Ni2O3 in Fdd2; r2SCAN+U; compression modulus 185 GPa
Nb₂V₄O₉ in #1; DFT-r2SCAN; compression modulus 177 GPa